DFT results

Q: What does GFN1-xTB (tight binding) give for ordered W0.25Mo0.75S2 [Pmm2, no. 25] (+3% biaxial strain in (010), no Poisson relaxation) (remark: doubtful: it relaxed to a cell whose proportions differ from the given one's by over 8%)?
A: The electron band mass is 0.78 m0.

Q: What does GGA-PBE give for ordered In0.4Ga0.6P0.8As0.2 [Imm2, no. 44] (under biaxial strain of -1.6% in the (010) plane)?
A: The electron band mass is 0.06 m0.

Task: estimate the WC result for TiSn4S8Se2 [P3m1, no. 156] (remark: doubtful: the gap is so narrow that the bands may be inverted).
Answer: electron band mass 0.44 m0

Task: estimate the GGA-PBEsol result for HfZrTi2O8 [Imm2] (+1.6% biaxial strain in the (001) plane, other dimensions held) (remark: doubtful).
Answer: electron band mass 1.31 m0

Q: What does GGA-PBEsol give for SnSi4Ge5 [I-4] (remark: doubtful)?
A: The electron band mass is 0.26 m0.

Task: estimate the r²SCAN result for AgTlTeO3 [Iba2, no. 45] (strained +1.12% in shear between [100] and [010]).
Answer: electron band mass 0.57 m0

Q: What does DFT-LDA give for a 2D slab of CaCl2 (-3% in-plane uniaxial strain perpendicular to the shortest lattice vector)?
A: The electron band mass is 0.88 m0.

Task: estimate the revPBE result for AlNbO4 [P-4m2] (remark: doubtful).
Answer: electron band mass 0.73 m0

Task: estimate the DFT-LDA result for ordered Sc0.75In0.25N [Cmmm, no. 65] (under uniaxial strain of +1% in the [001] direction).
Answer: electron band mass 0.29 m0

Q: What does WC give for a sheet of AlSe?
A: The electron band mass is 0.33 m0.

Task: estimate the DFT-LDA result for ordered SnS0.125Se0.625Te0.25 [Pm, no. 6] (remark: doubtful).
Answer: electron band mass 0.20 m0

Task: estimate the PBE+D3 result for ordered Ga0.5Al1.5O3 [R3, no. 146].
Answer: electron band mass 0.37 m0

Task: estimate the r2SCAN+D3(BJ) result for HfPtSe4 [P2/m, no. 10].
Answer: electron band mass 0.34 m0

Q: What does DFT-LDA give for defect chalcopyrite HgGa2Se4 (+1.5% [001] uniaxial strain, lateral dimensions fixed)?
A: The electron band mass is 0.09 m0.

Q: What does r²SCAN give for CsCu2Cl3 [Cmcm, no. 63] (under biaxial strain of +1.6% in the (001) plane)?
A: The electron band mass is 0.43 m0.

Q: What does LAK give for Mg3Zn5Te8 [Pm]?
A: The electron band mass is 0.17 m0.